[r²SCAN] Pt2Ge3Ir2S5 (P1): average volume per atom = 16.5 Å³ per atom
[r²SCAN] Li3Fe5O9 (P21): average volume per atom = 11.8 Å³ per atom